crystal & symmetry & system & functional & remark & result \\
\hline
RuB & I4$_{1}$md, No. 109 & (110) surface plane, film thickness 7.0 Å & HSE06 & - & calculated band gap 0.00 eV \\
CsCl-type NiMn & - & Pb$_{\mathrm{Mn}}$ center, 1 out of 16 & vdW-DF-cx & - & density of states within about 0.4 eV of the Fermi level 0.770 states/eV per atom; spin polarisation near the Fermi level -40.20 %; net spin moment of the cell 65.29 μB; largest spin moment on one atom 3.639 μB \\
La$_{4}$Ni$_{3}$O$_{8}$ & I4/mmm, No. 139 & Cl$_{\mathrm{Ni}}$ center (site 2 of 2), 1 out of 6 & PBEsol & - & density of states within about 0.4 eV of the Fermi level 0.522 states/eV per atom; spin polarisation near the Fermi level -34.58 %; net spin moment of the cell 2.939 μB; largest spin moment on one atom 1.119 μB \\
GeSc$_{2}$Te$_{4}$ & I-4m2, No. 119 & (100) surface plane, film thickness 8.8 Å & HSE06 & - & ionization potential 5.02 eV \\
Hf$_{4}$ZrSe$_{8}$Te$_{2}$ & P3m1, No. 156 & Te$_{\mathrm{Se}}^{0}$ center (site 3 of 8), 45-atom simulation cell & HSE06+D3(BJ) & - & density of states within about 0.4 eV of the Fermi level 0.116 states/eV per atom \\
CaAg$_{2}$Ga & Pnma, No. 62 & - & PBEsol & - & calculated band gap 0.00 eV \\
Bi$_{2}$Sb$_{2}$Ga$_{2}$Te$_{9}$ & C2/m, No. 12 & nanosheet, 1-layer-thick film & rVV10 & - & electron affinity 4.86 eV \\
Ba$_{3}$Pt$_{7}$Pd$_{2}$ & C2/m, No. 12 & v$_{\mathrm{Pt}}^{0}$ center (7-fold site), 36-atom host supercell, chemical potentials taken from the elemental phases & PET-OMat-S (machine-learned potential) & - & formation energy 1.55 eV \\
Cd$_{4}$Hg$_{3}$S$_{6}$Se & R3m, No. 160 & v$_{\mathrm{S}}^{0}$ center (site 1 of 6), 42-atom host supercell, chemical potentials taken from the elemental phases & LDA & doubtful: it includes the strain energy of another functional's geometry & formation energy 3.24 eV \\
TiVCrMn & F-43m & (110) surface, 8.2 Å film & PBEsol & - & density of states within about 0.2 eV of the Fermi level 1.292 states/eV per atom \\
Ni$_{2}$AgAl$_{3}$ & P3m1, No. 156 & v$_{\mathrm{Ni}}^{0}$ center (6-fold site), 24-atom host supercell, chemical potentials taken from the elemental phases & LDA & doubtful: it includes the strain energy of another functional's geometry & formation energy 1.70 eV \\
TiPtAuCu & I-4m2, No. 119 & - & EAM (force field) & without LO-TO splitting & highest zone-center phonon 254 cm-1 \\